Computed values

crystal  system  method  remark  Gibbs free energy barrier at 25 °C (largest rise from the reactants or any preceding minimum) [kJ mol⁻¹]
aqueous cleavage of the B-O bond of B(OH)F-OSi(OH)₃ (a cluster model of borosilicate glass) by two HF  3 extra explicit H2O, [preassociated etchant] = 1 M, associative alternative to the lowest-energy path found  ωB97M-V/SMD//B3LYP-D4  this method missed its lab check  39.8
the aqueous cleavage of the Si-O bond of SiF3-OHf(OH)3 (a cluster model of a silicate of Hf) by water (helped by H3PO4)  3 further explicit waters, etchant at 1 mol/L, an alternative to the lowest path found, associative path  ωB97M-V/C-PCM//B3LYP-D4  this method missed its lab check; rough, as a constrained structure stands in for a saddle; the metal has fewer neighbors than in many solids, so may react far more easily than its film; the metal may hold too few waters; forms with a further bridge, which can be much lower, were left out  54.2